wurtzite CdS(10-10), 7.3 Å film / PBE+D3 / ionization energy: 6.0 eV; vs experiment: CdS (P63mc): ionisation energy 7.21 eV
InGa4As5 [I-4] / HSE06+D3(BJ) / theoretical band gap: 1.2 eV; vs experiment: Ga0.8In0.2As (alloy, F-43m): band gap 1.13 eV (film, 300 K, direct; epitaxial single crystal on (100) GaAs, n = 1e17-1e18 cm-3, electroreflectance)
TiVCo2Si2 [P2_1/m] / DFT (LDA) / density of states within about 0.4 eV of the Fermi level: 0.739 states/eV per atom
α-cristobalite SiO2 [P41212], (100) surface, 7.6 Å film / DFT (LDA) / ionization energy: 7.9 eV; vs experiment: SiO2 (amorphous): ionisation energy 9.4 eV